Calculated properties

When NaBeN (No. 187) (carriers: holes) is calculated with PBEsol, with HSE06's band energies, the acoustic-phonon share of the hole resistivity (ρ_ac/ρ) is 15 % and the hole density-of-states effective mass (HSE06 bands) is 3.58 m₀.